r2SCAN with HSE06 band edges run on K2LiAlP2 (Ibam), potassium-on-lithium antisite defect, in the growth limit that most favours this defect finished: defect formation energy E^f for a mid-gap Fermi level = 1.27 eV